gas-phase formation of In(CH₃S)Cl₂ and HCl from InCl₃ and CH₃SH by protonolysis by ωB97X-D3(BJ) => In–Cl bond distance (reacting bond, first reactant) 2.28 Å, Mayer bond order of the first reactant's reacting indium–chlorine bond 1.06, Hirshfeld atomic charge on indium in reactant 1 0.67 e, separation between the H and S atoms of the second reactant's reacting bond 1.34 Å, Mayer's bond order for the reacting hydrogen-sulfur bond in the second-listed reactant 0.98